Calculated properties

| Crystal | Space group | Case | Functional | Remark | Result |
|---|---|---|---|---|---|
| tetragonal Fe7Ga(100) slab | I4/mmm | - | the study of a molecule's splitting in DFT (r2SCAN, on a path from the gas that only a learned potential relaxed) | on (100) | barrier to splitting gaseous H2 in r2SCAN 0 eV |
| cubic Sc6Mg2O(111) slab | Fm-3m | - | the study of a molecule's splitting in DFT (r2SCAN, on a path from the gas that only a learned potential relaxed) | on (111) | barrier to splitting gaseous H2 in r2SCAN 0 eV |
| orthorhombic Sc3Mg4Al(001) slab | Immm | - | DFT-r2SCAN | on the ScMg side of (001), with the saddle 0.28 eV below the gas | barrier to splitting gaseous H2 in r2SCAN 0 eV |
| trigonal Co4Al5Si(0001) slab | P3m1 | - | DFT-r2SCAN | on the first side of (0001), nearest to Al | barrier to splitting gaseous H2 in r2SCAN 0.39 eV; transition-state energy for splitting H2 in r2SCAN 0.39 eV |
| chalcopyrite CdSiAs2 | I-42d | (110) surface | DFT-r2SCAN | on (110), next to As and Cd | barrier to splitting gaseous H2 in r2SCAN 0.854 eV; energy of H2's fragments side by side in r2SCAN 0.70 eV; transition-state energy for splitting H2 in r2SCAN 0.85 eV |
| monoclinic HgAu2SiSe2S2(100) slab | C2 | - | DFT-r2SCAN | on (100), next to Au | barrier to splitting gaseous H2 in r2SCAN 0.947 eV; energy of H2's fragments side by side in r2SCAN 0.69 eV; transition-state energy for splitting H2 in r2SCAN 0.95 eV |
| BiScS3 | Pnma | (001) surface | DFT-r2SCAN | on (001), next to Bi and S | barrier to splitting gaseous H2 in r2SCAN 1.666 eV; barrier to splitting adsorbed H2 in r2SCAN 1.72 eV; transition-state energy for splitting H2 in r2SCAN 1.67 eV; energy of H2's fragments side by side in r2SCAN 1.35 eV |
| tetragonal Ca5Ge3(112) slab | I4/mcm | - | DFT-r2SCAN | on (112), with the saddle 0.11 eV below the gas | barrier to splitting gaseous H2 in r2SCAN 0 eV |